{"compound": "BaBi2Te4", "space_group": "Cmcm", "method": "r2SCAN+rVV10", "magnitude of e²qQ/h at the Bi site [MHz]": 137, "maximum bismuth nuclear quadrupole resonance (NQR) frequency [MHz]": 22.9}
{"compound": "Al1 Ga2 In1 O6", "space_group": "C2/c", "method": "DFT-r2SCAN", "magnitude of e²qQ/h at the Ga site [MHz]": 19.4, "maximum gallium nuclear quadrupole resonance (NQR) frequency [MHz]": 9.86, "Vzz(Al) [×10²¹ V/m²]": -2.44, "aluminum electric field gradient (EFG) asymmetry parameter": 0.33, "magnitude of e²qQ/h at the Al site [MHz]": 8.64, "maximum aluminum nuclear quadrupole resonance (NQR) frequency [MHz]": 2.54}
{"compound": "Ca1 Mo1 O6 Sr2", "space_group": "Pmmn", "method": "DFT-r2SCAN", "magnitude of e²qQ/h at the Ca site [MHz]": 1.25, "maximum calcium nuclear quadrupole resonance (NQR) frequency [MHz]": 0.245, "Vzz(Mo) [×10²¹ V/m²]": 2.53, "molybdenum electric field gradient (EFG) asymmetry parameter": 0.20, "magnitude of e²qQ/h at the Mo site [MHz]": 1.35, "maximum molybdenum nuclear quadrupole resonance (NQR) frequency [MHz]": 0.401}
{"compound": "BaCuRuO5", "space_group": "C2/c", "method": "r2SCAN+U", "magnitude of e²qQ/h at the Cu site [MHz]": 80.4, "maximum copper nuclear quadrupole resonance (NQR) frequency [MHz]": 40.2, "Vzz(Ru) [×10²¹ V/m²]": 7.92, "ruthenium electric field gradient (EFG) asymmetry parameter": 0.39, "magnitude of e²qQ/h at the Ru site [MHz]": 88.1, "maximum ruthenium nuclear quadrupole resonance (NQR) frequency [MHz]": 25.7}